Simulation summary

When B-substituted wurtzite AlN (8.33% of all cation sites) with substitution limited to every second c-plane cation layer (Al44B4N48 cell at its equilibrium lattice parameters) is calculated with DFT-HSE06, the basal-plane static dielectric constant at fixed strain is 8.26 and the κ_33 (static, fixed strain) is 9.35.
We ran rev-vdW-DF2 on the elementary step MoO2Cl2* → MoOCl2* + O* on the Si termination of tetragonal MoSi2(112) at 7.3 nm⁻² H precoverage (1.24 nm² of surface per periodic cell) (remark: the surface itself rearranges; the layer rearranges into a higher form than its reference, and a lower one may exist) and found that its transition-state Mo–O bond length for the bond being broken is 2.65 Å, its transition-state imaginary-mode wavenumber with immobile slab atoms, sign dropped is 243 1/cm and its net charge on the adsorbate at the saddle point (Bader partitioning) is -3.11 e.